First-principles data

When Zn4BeSi2O8(O2) (C2221) is calculated with r2SCAN, the net spin moment is 0.00 μB/atom.

When CsK3Ge9 (I4mm, No. 107) is calculated with r2SCANh, the net spin moment is 0.00 μB/atom.

We ran r2SCAN on zinc orthosilicate (I-42m, No. 121) and found that its net spin moment is 0.00 μB/atom.

We ran r2SCAN on LiCuS (P63/mmc, No. 194) and found that its net spin moment is 0.00 μB/atom.

When MgPd11P2 (P4/mmm, No. 123) is calculated with r2SCAN, the net spin moment is 0.00 μB/atom.

When SrCuSF (P4/nmm) is calculated with r2SCAN, the net spin moment is 0.00 μB/atom.

When TaOs4Al3 (Im-3m, No. 229) is calculated with r2SCAN, the net spin moment is 0.00 μB/atom.

When Ti6AuIn (Pm-3, No. 200) is calculated with r2SCAN, the net spin moment is 0.00 μB/atom.